First-principles data

Task: estimate the SevenNet-l3i5 (machine-learned potential) result for Al3Ru4W [I4/mmm, #139].
Answer: minimum optical phonon frequency ω_min at the Γ point (imaginary modes negative) 68.45 cm⁻¹

Q: What does MACE-MPA-0 (machine-learned potential) give for SnPtBaGe2 [I4mm, #107]?
A: The minimum optical phonon frequency ω_min at the Γ point (imaginary modes negative) is 61.50 cm⁻¹.

Q: What does DFT-PBEsol give for ZnCdMgSe3 [Imm2, #44]?
A: The minimum optical phonon frequency ω_min at the Γ point (imaginary modes negative) is 44.95 cm⁻¹.

Task: estimate the MACE-MPA-0 (machine-learned potential) result for In2Rh3Mg [P-3m1, #164].
Answer: minimum optical phonon frequency ω_min at the Γ point (imaginary modes negative) 108.6 cm⁻¹